Calculated properties

rev-vdW-DF2 predicts that an arsenic substitutional on sulfur (site 1 of 2) in ordered GaSe0.5S0.5 (R3m) (1 out of 8) has a substitution energy of 1.7 eV.

DFT (PBEsol) predicts that Pb substituting for Bi in Rh2Bi (Fm-3m) (1 in 8) has a substitution energy of 0.6 eV.

SevenNet-l3i5 (machine-learned potential) predicts that an arsenic substitutional on sulfur in PdSSe (P2_1/c) (1 out of 8) (remark: doubtful: it includes the strain energy of another functional's geometry) has a substitution energy of 0.2 eV.

SevenNet-l3i5 (machine-learned potential) gives an antimony substitutional on tellurium (next to 3 Hg and 1 Zn) in ordered Cd0.5Hg0.25Zn0.25Te (P3m1) (1 out of 16) a substitution energy of 0.5 eV.